Computed values

When ZnAg2La (Cmcm) is calculated with r²SCAN, the ρλ product along the least favorable axis is 14.0 ×10⁻¹⁶ Ω m².

We ran r²SCAN on Dy2NiSn6 (Cmmm) and found that its ρλ product along the least favorable axis is 54.9 ×10⁻¹⁶ Ω m².

We ran r2SCAN+U on BiNiTeO6 (P-31c) and found that its ρλ product along the least favorable axis is 99.7 ×10⁻¹⁶ Ω m² and its current spin polarisation P is 100 %.

When AuSr2Ge3 (Fmmm) is calculated with r²SCAN, the ρλ product along the least favorable axis is 132 ×10⁻¹⁶ Ω m².

When Hf2Fe3Pt (P63/mmc) is calculated with r²SCAN, the ρλ product along the least favorable axis is 42.0 ×10⁻¹⁶ Ω m².

When Ga5Mn2Ti4 (P2/m) is calculated with r²SCAN, the ρλ product along the least favorable axis is 42.8 ×10⁻¹⁶ Ω m².

We ran r²SCAN on In9Cu2Ba3 (Immm) and found that its ρλ product along the least favorable axis is 31.6 ×10⁻¹⁶ Ω m².

When VSI (P2_1/m) is calculated with r2SCAN+rVV10, the ρλ product along the least favorable axis is 180 ×10⁻¹⁶ Ω m² and the current spin polarisation P is 100 %.